{"formula": "Ba6Au3Sb2As", "sg": "Immm, no. 71", "xc": "optB88-vdW", "energy of mixing from Ba2AuSb and Ba2AuAs in the Fm-3m structure [meV/atom]": 0.807}